Simulation summary

Within r²SCAN, H11Mo9 in R-3m is found to have a bulk elastic modulus of 258 GPa.
Within r²SCAN, AlBe4Pt in F-43m is found to have a bulk elastic modulus of 166 GPa.